{"formula": "NbSe₈Ti₂V", "sg": "Pmmm, #47", "xc": "DFT-LDA", "formation energy [eV/atom]": -0.8}
{"formula": "CdMgTe₃Zn", "sg": "P3m1, #156", "case": "+0.5% biaxial strain parallel to (0001)", "xc": "HSE06@PBE", "calculated band gap [eV]": 1.7}
{"formula": "As₂DyMn₈P₃", "sg": "Pmmn, #59", "xc": "GGA-PBE", "formation energy [eV/atom]": -0.5}
{"formula": "Hf3TiO8", "sg": "Immm", "xc": "GGA-PBEsol", "longest distance from Ti to its first shell of neighbours [Å]": 2.009}